First-principles data

Task: estimate the DFT-r2SCAN result for Ti5FeRh4 in P4/mmm.
Answer: L* value 75, CIELAB a* (+ red, − green) 5, CIELAB b* -1 and C* value in CIELAB color space 5

Task: estimate the DFT-r2SCAN result for H₆RhTh in R3̄m.
Answer: L* value 49, CIELAB a* (+ red, − green) 0.00, CIELAB b* 2 and C* value in CIELAB color space 2

Task: estimate the DFT-r2SCAN result for O₃SnTa in C2.
Answer: L* value 64, CIELAB a* (+ red, − green) -7, CIELAB b* -4 and C* value in CIELAB color space 8

Q: What does r2SCAN+rVV10 give for AuBi₄Pd in I4/mcm?
A: The L* value is 84, the CIELAB a* (+ red, − green) is 1, the CIELAB b* is 1 and the C* value in CIELAB color space is 1.

Q: What does DFT-r2SCAN give for Ca₆NiSr₂ in Fm3̄m?
A: The L* value is 86, the CIELAB a* (+ red, − green) is -3, the CIELAB b* is 7 and the C* value in CIELAB color space is 8.

Task: estimate the DFT-r2SCAN result for Nb2Cr3Mn in R-3m.
Answer: L* value 82, CIELAB a* (+ red, − green) 0.00, CIELAB b* 0.00 and C* value in CIELAB color space 1

Q: What does DFT-r2SCAN give for Cu₄La₂Zn₅ in Fmmm?
A: The L* value is 80, the CIELAB a* (+ red, − green) is 2, the CIELAB b* is 3 and the C* value in CIELAB color space is 3.

Q: What does DFT-r2SCAN give for Ba₂Ga₃PdZn₄ in P4̄m2?
A: The L* value is 79, the CIELAB a* (+ red, − green) is 4, the CIELAB b* is 4 and the C* value in CIELAB color space is 5.